Relaxed structures from a DFT study of dicobalt hexacarbonyl tert-butylacetylene adsorbed on Si0.5Ge0.5(100)-(2×1), with one Cl on each dimer atom

They can include metastable forms and reference structures, such as a clean host or a free molecule. Learned potentials proposed many of the starting structures, and made any amorphous part.

A slab (C12Cl16Co2Ge56H42O6Si56), relaxed in r2SCAN+rVV10 with the first 64 atoms held:
190
Lattice="15.6507 0 0 0 15.6507 0 0 0 35" pbc="T T F"
H 3.107 1.948 5.04
H 12.512 1.946 5.008
H 0.803 1.963 5.042
H 4.72 1.97 5.039
H 7.02 1.961 5.039
H 8.599 1.957 5.013
H 10.968 1.97 5.013
H 14.876 1.956 5.012
H 0.782 5.863 5
H 3.145 5.868 5.019
H 4.719 5.871 5.035
H 7.013 5.864 5.027
H 8.603 5.864 5.006
H 10.963 5.868 5.009
H 12.541 5.868 5.04
H 14.838 5.865 5.027
H 0.774 9.782 5.013
H 3.142 9.795 5.013
H 4.686 9.771 5.008
H 7.051 9.782 5.012
H 8.629 9.788 5.042
H 10.932 9.774 5.04
H 12.545 9.795 5.039
H 14.845 9.786 5.039
H 0.778 13.689 5.006
H 3.138 13.694 5.009
H 4.716 13.693 5.04
H 7.013 13.69 5.027
H 8.608 13.689 5
H 10.97 13.694 5.019
H 12.544 13.696 5.035
H 14.838 13.69 5.027
Si 1.956 1.956 5.954
Si 5.869 1.956 5.954
Ge 9.782 1.956 5.954
Ge 13.694 1.956 5.954
Ge 1.956 5.869 5.954
Si 5.869 5.869 5.954
Ge 9.782 5.869 5.954
Si 13.694 5.869 5.954
Ge 1.956 9.782 5.954
Ge 5.869 9.782 5.954
Si 9.782 9.782 5.954
Si 13.694 9.782 5.954
Ge 1.956 13.694 5.954
Si 5.869 13.694 5.954
Ge 9.782 13.694 5.954
Si 13.694 13.694 5.954
Ge 1.956 0 7.337
Si 5.869 0 7.337
Si 9.782 0 7.337
Si 13.694 0 7.337
Si 1.956 3.913 7.337
Ge 5.869 3.913 7.337
Ge 9.782 3.913 7.337
Ge 13.694 3.913 7.337
Si 1.956 7.825 7.337
Si 5.869 7.825 7.337
Ge 9.782 7.825 7.337
Si 13.694 7.825 7.337
Ge 1.956 11.738 7.337
Ge 5.869 11.738 7.337
Si 9.782 11.738 7.337
Ge 13.694 11.738 7.337
Ge 7.824 0.001 8.717
Ge 0.023 3.916 8.737
Si 11.743 3.935 8.711
Si 3.893 3.959 8.697
Si 3.915 7.77 8.667
Si 11.767 7.796 8.683
Ge 15.648 7.828 8.719
Ge 7.849 11.743 8.736
Si 3.917 11.762 8.71
Si 11.719 11.785 8.7
Si 3.941 15.619 8.682
Si 11.741 15.593 8.669
Ge 7.82 3.95 8.779
Ge 7.793 7.796 8.756
Ge 15.644 11.777 8.781
Ge 15.618 15.621 8.759
Ge 11.767 1.93 9.988
Ge 3.942 1.952 9.986
Ge 3.937 9.759 9.986
Ge 11.768 9.778 9.991
Si 7.802 1.959 10.061
Si 15.624 1.955 10.063
Si 3.94 5.874 10.117
Si 7.801 9.782 10.059
Si 15.623 9.787 10.063
Si 11.767 13.699 10.125
Si 7.793 5.879 10.213
Ge 11.762 5.874 10.158
Ge 15.634 5.874 10.21
Ge 3.935 13.699 10.159
Ge 7.812 13.699 10.212
Si 15.616 13.704 10.22
Ge 1.95 1.93 11.367
Si 5.877 1.933 11.372
Ge 9.776 1.95 11.367
Si 13.7 1.967 11.383
Ge 1.946 9.782 11.367
Si 5.874 9.795 11.372
Ge 9.774 9.757 11.369
Si 13.702 9.761 11.383
Ge 2.012 5.872 11.588
Si 5.845 5.894 11.557
Ge 9.761 5.901 11.612
Si 13.686 5.867 11.636
Ge 1.934 13.725 11.618
Si 5.862 13.693 11.634
Ge 9.838 13.696 11.596
Si 13.67 13.719 11.572
Si 13.72 0.098 12.832
Si 5.895 7.922 12.811
Si 1.932 0.103 12.901
Si 5.882 0.087 12.853
Ge 9.769 0.086 12.939
Ge 1.985 3.818 12.917
Ge 5.835 3.837 12.85
Ge 9.825 3.83 12.919
Si 13.667 3.821 12.858
Ge 1.941 7.911 12.928
Si 9.758 7.926 12.898
Si 13.705 7.911 12.859
Si 5.842 11.645 12.852
Ge 9.811 11.64 12.925
Ge 1.993 11.655 12.932
Ge 13.659 11.66 12.87
Ge 3.919 0.732 14.096
Si 7.778 0.673 14.129
Si 15.636 0.666 14.087
Ge 11.796 0.771 14.12
Ge 7.814 3.14 14.113
Ge 15.611 3.138 14.101
Si 3.928 3.191 14.137
Si 11.788 3.232 14.139
Si 7.804 8.485 14.072
Si 15.607 8.491 14.131
Ge 3.973 8.593 14.095
Ge 11.74 8.554 14.102
Ge 7.781 10.956 14.099
Ge 15.637 10.96 14.139
Si 3.966 11.052 14.133
Si 11.748 11.014 14.157
Cl 7.755 7.751 15.985
Cl 15.588 7.769 16.047
Cl 15.617 15.593 16.003
Cl 11.828 0.021 16.148
Cl 15.612 3.844 16.147
Cl 3.96 3.88 16.068
Cl 7.782 3.871 16.149
Cl 11.787 3.935 16.058
Cl 4.009 7.825 16.118
Cl 11.73 7.784 16.121
Cl 3.988 11.732 16.06
Cl 11.77 11.697 16.083
Cl 3.934 15.632 16.122
Cl 7.737 15.633 16.054
Cl 7.76 11.64 16.151
Cl 15.618 11.662 16.183
H 5.864 5.754 17.419
H 2.865 6.02 18.077
C 5.895 5.742 18.498
O 5.96 2.045 18.658
H 3.416 3.671 18.877
O 9.227 7.744 18.991
O 5.168 9.431 18.962
C 6.268 3.046 19.117
O 9.59 4.499 19.07
C 2.804 6.365 19.111
H 3.099 7.416 19.142
C 8.167 7.458 19.306
C 5.685 8.468 19.3
C 8.483 4.531 19.352
H 1.763 6.298 19.435
C 5.117 5.654 19.587
Co 6.757 4.583 19.8
Co 6.515 7.019 19.825
C 3.264 4.037 19.893
C 3.687 5.508 20.029
H 2.204 3.941 20.134
H 3.83 3.402 20.577
C 6.691 4.224 21.545
C 3.507 5.951 21.481
H 3.726 7.014 21.595
C 6.524 7.256 21.592
H 2.477 5.78 21.798
H 4.165 5.392 22.15
O 6.63 3.988 22.661
O 6.538 7.399 22.725

A slab (Cl16Ge56H32Si56), relaxed in r2SCAN+rVV10 with the first 64 atoms held:
160
Lattice="15.6507 0 0 0 15.6507 0 0 0 28" pbc="T T F"
H 3.107 1.948 5.04
H 12.512 1.946 5.008
H 0.803 1.963 5.042
H 4.72 1.97 5.039
H 7.02 1.961 5.039
H 8.599 1.957 5.013
H 10.968 1.97 5.013
H 14.876 1.956 5.012
H 0.782 5.863 5
H 3.145 5.868 5.019
H 4.719 5.871 5.035
H 7.013 5.864 5.027
H 8.603 5.864 5.006
H 10.963 5.868 5.009
H 12.541 5.868 5.04
H 14.838 5.865 5.027
H 0.774 9.782 5.013
H 3.142 9.795 5.013
H 4.686 9.771 5.008
H 7.051 9.782 5.012
H 8.629 9.788 5.042
H 10.932 9.774 5.04
H 12.545 9.795 5.039
H 14.845 9.786 5.039
H 0.778 13.689 5.006
H 3.138 13.694 5.009
H 4.716 13.693 5.04
H 7.013 13.69 5.027
H 8.608 13.689 5
H 10.97 13.694 5.019
H 12.544 13.696 5.035
H 14.838 13.69 5.027
Si 1.956 1.956 5.954
Si 5.869 1.956 5.954
Ge 9.782 1.956 5.954
Ge 13.694 1.956 5.954
Ge 1.956 5.869 5.954
Si 5.869 5.869 5.954
Ge 9.782 5.869 5.954
Si 13.694 5.869 5.954
Ge 1.956 9.782 5.954
Ge 5.869 9.782 5.954
Si 9.782 9.782 5.954
Si 13.694 9.782 5.954
Ge 1.956 13.694 5.954
Si 5.869 13.694 5.954
Ge 9.782 13.694 5.954
Si 13.694 13.694 5.954
Ge 1.956 0 7.337
Si 5.869 0 7.337
Si 9.782 0 7.337
Si 13.694 0 7.337
Si 1.956 3.913 7.337
Ge 5.869 3.913 7.337
Ge 9.782 3.913 7.337
Ge 13.694 3.913 7.337
Si 1.956 7.825 7.337
Si 5.869 7.825 7.337
Ge 9.782 7.825 7.337
Si 13.694 7.825 7.337
Ge 1.956 11.738 7.337
Ge 5.869 11.738 7.337
Si 9.782 11.738 7.337
Ge 13.694 11.738 7.337
Ge 7.824 0.003 8.718
Ge 0.023 3.917 8.736
Si 11.743 3.935 8.711
Si 3.893 3.96 8.698
Si 3.915 7.769 8.669
Si 11.767 7.795 8.682
Ge 15.648 7.828 8.718
Ge 7.849 11.742 8.736
Si 3.917 11.761 8.711
Si 11.719 11.785 8.698
Si 3.941 15.62 8.682
Si 11.741 15.594 8.669
Ge 7.82 3.951 8.78
Ge 7.793 7.795 8.757
Ge 15.645 11.777 8.781
Ge 15.618 15.621 8.758
Ge 11.764 1.931 9.988
Ge 3.943 1.953 9.989
Ge 3.939 9.757 9.988
Ge 11.769 9.778 9.988
Si 7.8 1.961 10.062
Si 15.625 1.955 10.061
Si 3.942 5.874 10.122
Si 7.8 9.78 10.06
Si 15.626 9.787 10.063
Si 11.768 13.699 10.122
Si 7.791 5.879 10.217
Ge 11.76 5.874 10.158
Ge 15.637 5.874 10.21
Ge 3.934 13.699 10.159
Ge 7.811 13.699 10.21
Si 15.616 13.704 10.218
Ge 1.95 1.931 11.368
Si 5.878 1.937 11.377
Ge 9.773 1.954 11.367
Si 13.7 1.965 11.378
Ge 1.948 9.78 11.369
Si 5.875 9.791 11.378
Ge 9.775 9.757 11.366
Si 13.703 9.763 11.378
Ge 2.013 5.872 11.591
Si 5.845 5.894 11.567
Ge 9.76 5.9 11.615
Si 13.686 5.867 11.632
Ge 1.934 13.725 11.617
Si 5.861 13.693 11.633
Ge 9.838 13.697 11.591
Si 13.671 13.719 11.569
Si 13.72 0.098 12.828
Si 13.668 3.82 12.85
Si 5.895 7.923 12.827
Si 1.932 0.102 12.901
Si 5.882 0.087 12.852
Ge 9.77 0.086 12.933
Ge 1.986 3.817 12.92
Ge 5.835 3.836 12.864
Ge 9.819 3.83 12.927
Ge 1.944 7.911 12.934
Si 9.757 7.928 12.897
Si 13.707 7.912 12.85
Si 5.842 11.645 12.85
Ge 9.812 11.641 12.919
Ge 1.993 11.655 12.93
Ge 13.66 11.661 12.867
Ge 3.919 0.733 14.094
Si 7.78 0.667 14.127
Si 15.634 0.665 14.085
Ge 11.795 0.769 14.114
Ge 7.813 3.136 14.134
Ge 15.608 3.137 14.096
Si 11.79 3.23 14.13
Si 7.81 8.49 14.082
Si 15.604 8.491 14.127
Ge 3.971 8.593 14.115
Ge 11.743 8.556 14.092
Ge 7.784 10.961 14.096
Ge 15.637 10.96 14.137
Si 3.966 11.055 14.132
Si 3.924 3.193 14.151
Si 11.748 11.016 14.152
Cl 7.789 7.764 15.997
Cl 15.572 7.767 16.041
Cl 7.755 15.6 16.043
Cl 15.607 15.592 16
Cl 11.821 0.021 16.143
Cl 15.592 3.843 16.141
Cl 3.949 3.878 16.077
Cl 11.807 3.935 16.05
Cl 4.004 7.841 16.142
Cl 11.755 7.783 16.112
Cl 7.771 11.665 16.141
Cl 11.768 11.697 16.079
Cl 3.986 11.759 16.052
Cl 3.938 15.616 16.117
Cl 7.791 3.839 16.178
Cl 15.614 11.658 16.182
